Simulation summary

| formula | symmetry | method | result |
|---|---|---|---|
| CrCu2S4 | I-42m, no. 121 | r2SCAN+rVV10 | root-mean-square displacement of Cu along one axis at 298 K 0.120 Å; root-mean-square displacement of Cr along one axis at 298 K 0.089 Å; root-mean-square displacement of S along one axis at 298 K 0.113 Å |
| Ba3SeS2 | P-3m1, no. 164 | r2SCAN+rVV10 | root-mean-square displacement of Ba along one axis at 298 K 0.101 Å; root-mean-square displacement of Se along one axis at 298 K 0.105 Å; root-mean-square displacement of S along one axis at 298 K 0.107 Å |
| CeLaN2 | R-3m, no. 166 | DFT-r2SCAN | root-mean-square displacement of La along one axis at 298 K 0.071 Å; root-mean-square displacement of Ce along one axis at 298 K 0.067 Å; root-mean-square displacement of N along one axis at 298 K 0.095 Å |
| MoSrSiO5 | C2/c, no. 15 | r2SCAN+U | root-mean-square displacement of Sr along one axis at 298 K 0.103 Å; root-mean-square displacement of Mo along one axis at 298 K 0.059 Å; root-mean-square displacement of Si along one axis at 298 K 0.063 Å; root-mean-square displacement of O along one axis at 298 K 0.084 Å |
| zircon-type HoAsO4 | - | DFT-r2SCAN | root-mean-square displacement of Ho along one axis at 298 K 0.063 Å; root-mean-square displacement of As along one axis at 298 K 0.061 Å; root-mean-square displacement of O along one axis at 298 K 0.089 Å |
| Bi2P4O13 | C2/c, no. 15 | DFT-r2SCAN | root-mean-square displacement of Bi along one axis at 298 K 0.086 Å; root-mean-square displacement of P along one axis at 298 K 0.081 Å; root-mean-square displacement of O along one axis at 298 K 0.112 Å |
| Sr4GeTe5 | I4, no. 79 | r2SCAN+rVV10 | root-mean-square displacement of Sr along one axis at 298 K 0.115 Å; root-mean-square displacement of Ge along one axis at 298 K 0.183 Å; root-mean-square displacement of Te along one axis at 298 K 0.115 Å |
| Sc6SeO12 | R-3, no. 148 | DFT-r2SCAN | root-mean-square displacement of Sc along one axis at 298 K 0.065 Å; root-mean-square displacement of Se along one axis at 298 K 0.051 Å; root-mean-square displacement of O along one axis at 298 K 0.072 Å |
| MoVCr2O6 | R3, no. 146 | r2SCAN+U | root-mean-square displacement of Cr along one axis at 298 K 0.056 Å; root-mean-square displacement of V along one axis at 298 K 0.057 Å; root-mean-square displacement of Mo along one axis at 298 K 0.054 Å; root-mean-square displacement of O along one axis at 298 K 0.067 Å |
| LaAsO3 | P21/c | DFT-r2SCAN | root-mean-square displacement of La along one axis at 298 K 0.077 Å; root-mean-square displacement of As along one axis at 298 K 0.074 Å; root-mean-square displacement of O along one axis at 298 K 0.100 Å |
| Rb2Se2 | P-62m, no. 189 | r2SCAN+rVV10 | root-mean-square displacement of Rb along one axis at 298 K 0.166 Å; root-mean-square displacement of Se along one axis at 298 K 0.163 Å |
| Ca3LaP3 | P213 | DFT-r2SCAN | root-mean-square displacement of Ca along one axis at 298 K 0.100 Å; root-mean-square displacement of La along one axis at 298 K 0.089 Å; root-mean-square displacement of P along one axis at 298 K 0.095 Å |